Calculated properties

| formula | space group | case | theory | remark | result |
|---|---|---|---|---|---|
| bare m-ZrO2(001) + 2.8 HCl(ads)/nm² in a rearranged geometry | - | lateral cell area of 1.07 nm² | r²SCAN+rVV10 | a rebuilt layer, which a real surface needn't reach; from a provisional projection | ⟨ICOHP⟩ of Cl–Zr bonds, added Cl bound to 2 Zr -2.90 eV; avg. Cl-Zr bond order from ICOBI, added Cl on 2 Zr 0.45 |
| amorphous Ga2O3 | - | Ga atom (bonded to 4 O at 1.84 to 1.90 Å), quenched, defect-free, sample ID 5 | LAK on r²SCAN geometries | such values missed their lab check; a learned potential made the glass | NQCC C_Q for Ga-71 -21.3 MHz |
| Si2N2O | Cmc2_1 | Mn substitutional on Si, charge +1, spin 1, about C1 symmetry, nucleus: N with 1 Mn at 1.76 Å and 2 Si at 1.76 Å, 1.76 Å from the atom with the most spin, the lower in isotropic coupling's size of 2 such | r²SCAN on HSE06 geometries | - | atomic spin population (Voronoi partitioning) 0.068 electrons |
| one Cl atom on free-standing graphene with a divacancy whose 4 rim atoms each carry one H | - | at the transition state for passing through | HSE06-D3(BJ) on r²SCAN+rVV10 geometries | - | total spin moment M_s 1 μ_B |
| oxygen vacancy in a Ti3AlC(001)/m-HfO2(001)/Ti3AlC(001) electrode stack | - | 4.3 angstrom from the electrode's outer atomic plane at interface no. 2, inside monoclinic HfO2, bonding partners 4 Hf, 7.5×10¹³ per square centimetre | LAK | one site in one model; unstable Bader basins | change in the electrode's Bader electron count caused by the defect -0.03 |
| zinc-blende BP | - | F substitutional on P, 1E20 defects/cm3, defect charge -1 e, 1 unpaired e⁻, F relaxed away from the ideal site, free-carrier scattering not included | PBEsol (partly with r²SCAN force constants) + T-matrix and Boltzmann transport | the same calculation in r2SCAN missed its lab check on dopants that give free carriers; leaves out scattering by the defect's spin or reorientation; from a small supercell, whose images affect the defect strongly | drop in κ_lat at T = 300 K 72 %; increase in thermal resistivity at 300 K 5.3 m K/kW |
| reaction SiH3N(CH3)2* → N(CH3)2* + SiH3* on Ni-terminated δ-Ni2Si(100) (axes b < a < c) precovered with 5.7 CO per nm² | - | simulation cell of 1.05 nm² in the surface plane | harmonic transition-state theory on rev-vdW-DF2 | this method missed its lab check on clean surfaces' barriers; the layer rearranges into a higher form than its reference, and a lower one may exist; an adsorbed state may be short-lived; it may split as it lands; only an estimate, as no saddle converged; may be too fast, as any rise to the separated fragments isn't counted | log10 of the forward rate constant in s⁻¹ at 200 °C 2.9; log10 of the forward rate constant in s⁻¹ at 300 °C 4.5; log10 of the forward rate constant in s⁻¹ at 400 °C 5.6 |
| missing Si atom near the Al2O3/4H-SiC(0001) interface | - | 0.8 Å into 4H-SiC from interface 1, the Si face (0001) against Al2O3, site bonded to 3 C + 1 O | TASK | one site in one model; the defect moves or rebonds away from this site; includes a wider rearrangement of the stack; a broken-symmetry spin state; the same calculation in HSE06 missed its lab check | effective U for charge state 0 -1.47 eV; effective U for charge state -1 0.87 eV |
| F⁻-induced Si–Ge bond scission in the SiGe model cluster Si(GeH3)(OH)2-GeH3 in water | - | plus 4 explicit H2O, etchant conc. 1 M, proceeding associatively | LC-ωPBE-D3(BJ)/SMD//B3LYP-D4 | this method missed its lab check | G(product complex) − G(separated reactants) at 25 °C -59.7 kJ/mol |
| monoclinic HfO2 | P2_1/c | S substitutional on O next to a W substitutional on Hf, charge 0, spin 1, on the O site with 3 Hf at a mean 2.08 Å, about C1 symmetry, nucleus: O with 1 W at 2.10 Å and 3 Hf at 2.13 to 2.25 Å, 2.1 Å from the atom with the most spin | PBEsol on HSE06 geometries | - | isotropic ¹⁷O HFCC -0.58 MHz; ¹⁷O dipolar hyperfine coupling T (A∥ = a_iso + 2T) -2.84 MHz; quadrupolar coupling constant χ of oxygen-17 -1.46 MHz; atomic spin population (Voronoi partitioning) 0.077 electrons |
| non-crystalline In–Ga–Zn oxide with [In]:[Ga]:[Zn] = 2:1:2 | - | O atom (bonded to 2 In and 1 Zn; 3.59 Å from the defect) at interstitial H (charge -1; as H on metal; nearest metals Zn at 1.7 Å, Zn at 1.8 Å, In at 3.0 Å, Ga at 3.0 Å and In at 3.2 Å) | r²SCAN | not checked against measurements; a learned potential made the glass; usually not the lowest form at this charge; without the cell's charged background, about 0.2 eV higher per unit of positive charge; with the core hole its sign may differ | initial-state ΔBE(O 1s) vs. the O mean in the defect-free film -0.71 eV; initial-state O 1s core-level shift (CLS) from the same atom's binding energy in the pristine structure -0.04 eV |
| reaction Ni(iPr-amd)2* → Ni(CH3CH(CH3)NC(CH3)NC(CH3)CH3)(iPr-amd)* + H* on Al/Ni-terminated NiAl(110) precovered with 4.9 C2H5 per nm² | - | 1.64 nm² cell, iPr-amd: N,N'-diisopropylacetamidinate | rev-vdW-DF2 | the barrier may be too high, as the path starts above the reactants' lowest state | d(C–H) at the transition state for the bond being cleaved 2.14 Å; imaginary frequency of the transition state (magnitude, rigid slab) 68 cm⁻¹; net QTAIM charge on the adsorbate in the transition state -0.21 e; ZPE correction to the forward barrier -0.18 eV |
| GaSb (F-43m) with Ge on 6.25% of the Sb sites (1.1×10²¹ cm⁻³) | - | periodic array of neutral dopants, at the undoped r2SCAN+rVV10 lattice, no spin-orbit coupling | TASK on r²SCAN geometries | not checked against measurements | energy of the L valley above the CBM (undoped) 0.225 eV; L-valley energy shift with respect to the CB edge due to doping 0.018 eV; energy of the Δ valley (0.81 of the way from Γ to X) above the conduction band minimum in the undoped host 0.683 eV; change from undoped to doped in the band-edge-referenced energy of the conduction valley 0.81 of the way from the zone centre to X 0.029 eV |
| borophosphosilicate glass with three B and two P to 14 Si (modelled as Si28B6P4O75) | - | reaction P=O + H2 → P(H)-OH of one molecule with one P=O bond, at one 1.46 Å bond picked for a low transition state, with the attacked P bonded to O at 1.46, O at 1.56, O at 1.57 and O at 1.58 Å, and the double bond's O to 1 P | transition-state theory on r²SCAN+rVV10 | not checked against measurements; the glass is a bond-switching model; other bonds change too; may be several orders of magnitude too high; the highest of 2 saddles; no tunnelling or back reaction | lg k at 25 °C (rate constant k in s⁻¹, reactant molecule already beside the bond) -8.9; log10(r/s⁻¹) for the per-bond rate r at 25 °C and an equilibrium gas pressure of 1 bar -19.7 |
| the gas-phase dissociation Ge(dmae)2⁺ → Ge(dmae)⁺ + dmae | - | dmae: 2-dimethylaminoethoxo | ωB97M-V//ωB97X-D3(BJ) | not checked against measurements | E_diss at 0 K 2.88 eV |
| gaseous PMe2(NEtMe) | - | name: (ethylmethylamino)dimethylphosphine | ωB97X-D3(BJ) | - | P partial atomic charge (Hirshfeld) 0.14 e; net Hirshfeld charge of each methyl (CH3) ligand -0.04 e; Hirshfeld charge on the NEtMe ligand -0.06 e |
| a-Ga-Zn-O (cation ratio Ga:Zn = 5:1) | - | Zn atom (bonded to 5 O at 2.02 to 2.16 Å), quenched, defect-free, sample ID 7 | r²SCAN with semicore states | such values missed their lab check; a learned potential made the glass | ⁶⁷Zn quadrupole coupling constant (C_Q) 25.8 MHz |
| Si3H8* ⟶ SiH3SiH2* + SiH3* on Co/Si-terminated CoSi(100) with a CO areal density of 3.4 per nm² | - | simulation cell of 1.17 nm² in the surface plane | rev-vdW-DF2 | this method missed its lab check on clean surfaces' barriers; it may split as it lands; the barrier may be too low, as DFT didn't follow the whole path | energy barrier for the surface reaction from the adsorbed initial state 0.57 eV |
| one Zr atom on free-standing monolayer 1H-MoS2 with O substituting both S atoms of one column | - | - | rev-vdW-DF2 on r²SCAN+rVV10 geometries | not checked against measurements; assumes that the spin changes freely | through-sheet diffusion barrier from where the atom lands 2.63 eV |
| a-In-Ga-O (cation ratio In:Ga = 1:5) | - | Ga atom (bonded to 4 O; 3.18 Å from the defect) at an O vacancy holding two H (charge 0; as two H on metals; the missing O was bonded to 3 Ga; nearest metals Ga at 1.9 Å, Ga at 2.0 Å, Ga at 2.1 Å, Ga at 3.7 Å and Ga at 3.9 Å) | r²SCAN | such values missed their lab check; a learned potential made the glass | NQCC C_Q for Ga-71 -19.8 MHz; quadrupolar asymmetry parameter η_Q 0.66 |
| C2H6 adsorbed on bare GaAs(110) | - | coverage 0.74 per nm², intact | r²SCAN+rVV10 | - | net charge of the adsorbed species by Bader partitioning -0.02 e; adsorption-induced change in vacuum level, ΔE_vac -0.16 eV |
| amorphous In-Ga-Sn-Zn oxide (In:Ga:Sn:Zn = 2:1:1:2) | - | - | r²SCAN | a learned potential made the glass | ⟨d(In–O)⟩ 2.197 Å; ⟨d(Sn–O)⟩ 2.083 Å; ⟨d(Zn–O)⟩ 2.045 Å |
| a-In-Zn-O (cation ratio In:Zn = 1:3) | - | Zn atom (bonded to 4 O; 3.66 Å from the defect) at an O vacancy holding one H (charge -1; as H on metal; the missing O was bonded to 1 In and 3 Zn; nearest metals Zn at 1.5 Å, Zn at 1.9 Å, In at 2.2 Å, Zn at 2.7 Å and Zn at 2.9 Å) | r²SCAN | such values missed their lab check; a learned potential made the glass; it may ionize in a larger cell; metals trap two of the electrons, and in HSE06 such forms are almost never as stable as charge +1 | ⁶⁷Zn quadrupole coupling constant (C_Q) 22.9 MHz; quadrupolar asymmetry parameter η_Q 0.46 |
| O vacancy with 2 La in place of 2 Hf beside it near the interface of orthorhombic HfO2(100) on amorphous SiO2 | - | within orthorhombic-phase HfO2 at a distance of 0.7 Å from interface 1 | HISS | one site in one model; shallow levels aren't counted; includes a wider rearrangement of the stack | equilibrium defect charge state for E_F at the orthorhombic HfO2 VBM 0.00 e; preferred charge state with E_F at the bottom of the conduction band of orthorhombic HfO2 -2 e |
| alpha-quartz SiO2 | - | Zr substitutional on Si next to an O vacancy, ground-state configuration in each charge state | HSE | not checked against measurements | relaxation volume at charge -1, Fermi level at the top of the valence band 19.4 Å3; relaxation volume at charge -1, Fermi level at the bottom of the conduction band 2.6 Å3 |
| Mo | Im-3m | isolated 4.91 nm thick (110) slab, 22-layer slab at 300 K, current in the [1-1-1] direction | PBEsol on rescaled r²SCAN geometries | not checked against measurements | G_ball/W 81.1 G₀/nm; ballistic conductance normalised to cross-sectional area 1.29 ×10¹⁵ S/m²; area-normalized ballistic conductance relative to bulk 0.999; σ/σ_bulk (same constant τ) 0.903 |
| Cu | Fm-3m | (111) cleavage through a layer of substitutional Sn on Cu sites, Sn coverage 9.04 atoms nm⁻² or 1 per 2 primitive 1×1 cells, no net cell charge, cleavage through a 2.06 Å interlayer gap | PBEsol on rescaled r²SCAN geometries | the same calculation in r2SCAN missed its lab check; the guests by themselves already part the crystal | change in relaxed cleavage energy per tin atom (energy of segregation from the crystal to the cleaved surface, negative means embrittlement) -1.29 eV; relative change in relaxed cleavage energy compared with the pristine crystal -57.0 % |
| initially unpassivated niobium (110) surface with nitrogen adsorbed to an areal density of 9.8 atoms/nm² | - | removal of one surface atom as Nb(g), lateral cell area of 0.92 nm² | RPBE//r²SCAN+rVV10 | not checked against measurements; a rebuilt layer, which a real surface needn't reach; an upper bound | E_rem, lowest value among the sites found, any ligands sourced from the surface 6.61 eV |
| amorphous InGaZnO4 of low density (5.53 g/cm³) | - | H atom (neighbours Ga at 1.69 Å (which has 3 O), In at 1.92 Å (4 O); nearest O at 2.68 and 2.74 Å) at an O vacancy with one H 3.2 Å away (charge -1; as H on metal; the missing O was bonded to 3 In and 1 Ga; the metals nearest to the vacant site are Zn at 1.4 Å, In at 1.8 Å, In at 2.3 Å, Ga at 3.0 Å and Ga at 3.5 Å) | r²SCAN | such values missed their lab check, which had only other elements; a learned potential made the glass; metals trap two of the electrons, and in HSE06 such forms are almost never as stable as charge +1; includes a lasting rearrangement of the glass | C_Q(²H) 0.062 MHz; quadrupolar asymmetry parameter η_Q 0.35 |
| O interstitial near the amorphous HfO2/amorphous In3GaZn2O8 interface | - | 0.3 Å from interface 2 inside amorphous In3GaZn2O8, coordinated by 1 Hf + 1 In + 1 O in the 0 charge state and by 2 Hf + 1 In in the -2 state | HSE | one site in one model; one charge is only metastable; the glass itself may hold the carrier; not converged with the cell's size; its depth differs with its charge; this method missed its lab check | (0/-1) charge transition level above the a-In3GaZn2O8 VBM 2.81 eV; conduction band minimum of amorphous In3GaZn2O8 minus the (0/-1) charge transition level -0.55 eV; (0/-1) charge transition level above the a-HfO2 VBM 2.79 eV; conduction band minimum of amorphous HfO2 minus the (0/-1) charge transition level 2.77 eV |
| cubic Y2O3 | Ia-3 | Sb on Y's site, in its lowest form at each charge | HSE | not checked against measurements | lowest eigenvalue of the elastic dipole tensor in charge state 0 (positive for lattice expansion) 2.2 eV; median of the three elastic dipole tensor eigenvalues for the defect with charge 0 (positive when the crystal tends to expand) 2.2 eV; highest principal component of the elastic dipole tensor, P_max (charge state 0, positive for expansion of the host) 2.5 eV |
| Al2O3 (amorphous, 7.2 surface OH per nm²) | - | C atom (bonded to 3 H and C; one of 12 alike) of intact adsorbed Hf(OtBu)4, adsorbate coverage of 0.45 per nm² | HSE06 ΔSCF on r²SCAN+rVV10 geometries | not checked against measurements; one small patch, and a learned potential made the glass; the surface is metastable, as it has a lower form; partly dissociated, with a bond stretched by over 18%; a bond of the surface opens | core-level C 1s binding-energy shift (relative to C bonded to 3 H and C in gaseous Hf(OtBu)4) -0.51 eV |